With r2SCAN on HSE06 geometries, we obtain for the complex formed by a vanadium-on-silicon substitution and a gallium-on-silicon substitution in 4H-silicon carbide (4H polytype, charge -1, spin 1/2, on the hexagonal site of Si and the quasi-cubic site of Si, about Cs symmetry, nucleus: Si with 4 C at 1.85 to 1.90 Å, 3.11 Å from the atom with the most spin, mean of 2 alike) (remark: the isotropic part lacks core polarization) a ²⁹Si Fermi contact term of -28.1 MHz and a silicon-29 dipolar hyperfine coupling constant (A∥ − A_iso)/2 of -1.81 MHz.
With PBEsol on HSE06 geometries, we obtain for a silicon-on-yttrium substitution in cubic yttria [#206] (charge +2, spin 1/2, on the Y site with 6 O at a mean 2.28 Å, about C1 symmetry, nucleus: Si with 4 O at 1.68 to 1.69 Å, part of the defect, 2.97 Å from the atom with the most spin) (remark: the isotropic part lacks core polarization) a ²⁹Si Fermi contact term of 5.13 MHz and a silicon-29 dipolar hyperfine coupling constant (A∥ − A_iso)/2 of -0.48 MHz.
With PBEsol on HSE06 geometries, we obtain for Cr on Si's site in Si2N2O [Cmc21] (charge 0, spin 1, about C1 symmetry, nucleus: Si with 1 O at 1.62 Å and 3 N at 1.71 to 1.73 Å, 3.14 Å from the atom with the most spin) (remark: the isotropic part lacks core polarization) a ²⁹Si Fermi contact term of -12.4 MHz and a silicon-29 dipolar hyperfine coupling constant (A∥ − A_iso)/2 of -0.99 MHz.
With PBEsol on HSE06 geometries, we obtain for a nickel–sulfur defect pair (Niᵢ–S_{Si}) in diamond cubic silicon [#227] (charge +1, spin 1/2, about C1 symmetry, nucleus: Si with 4 Si at 2.35 to 2.36 Å, 4.64 Å from the atom with the most spin) (remark: the isotropic part lacks core polarization) a ²⁹Si Fermi contact term of -21.0 MHz and a silicon-29 dipolar hyperfine coupling constant (A∥ − A_iso)/2 of -1.62 MHz.
With r2SCAN on HSE06 geometries, we obtain for a tantalum-on-silicon substitution in zinc-blende SiGe [#216] (an ordered alloy, charge 0, spin 1/2, about D2d symmetry, nucleus: Si with 4 Ge at 2.40 Å, 3.95 Å from the atom with the most spin, mean of 4 alike) (remark: the isotropic part lacks core polarization) a ²⁹Si Fermi contact term of -1.33 MHz and a silicon-29 dipolar hyperfine coupling constant (A∥ − A_iso)/2 of 0.25 MHz.
Calculations on a silicon–silicon defect pair (Si_{As}–Si_{As}) in ZB gallium arsenide (charge -1, spin 1/2, about C2v symmetry, nucleus: Si with 4 Ga at 2.38 to 2.44 Å, part of the defect and with the most spin, mean of 2 alike) with r2SCAN on HSE06 geometries (remark: probably depends on the cell's size; the isotropic part lacks core polarization) yield a ²⁹Si Fermi contact term of -19.7 MHz and a silicon-29 dipolar hyperfine coupling constant (A∥ − A_iso)/2 of -17.2 MHz.
Calculations on a vacancy–silicon defect pair (V_{B}–Si_{B}) in boron nitride [#216] (charge +1, spin 3/2, about Cs symmetry, nucleus: Si with 4 N at 1.65 to 1.71 Å, part of the defect, 4.03 Å from the atom with the most spin) with HSE06 hybrid DFT (remark: the isotropic part lacks core polarization) yield a ²⁹Si Fermi contact term of 3.79 MHz and a silicon-29 dipolar hyperfine coupling constant (A∥ − A_iso)/2 of -0.34 MHz.
With PBEsol on HSE06 geometries, we obtain for a vacancy–phosphorus defect pair (V_{O}–P_{Si}) in hafnium silicate [#141] (charge 0, spin 1/2, about Cs symmetry, nucleus: Si with 4 O at 1.63 Å, 7.21 Å from the atom with the most spin) (remark: this charge is never the stable one; the isotropic part lacks core polarization) a ²⁹Si Fermi contact term of -13.5 MHz and a silicon-29 dipolar hyperfine coupling constant (A∥ − A_iso)/2 of -0.69 MHz.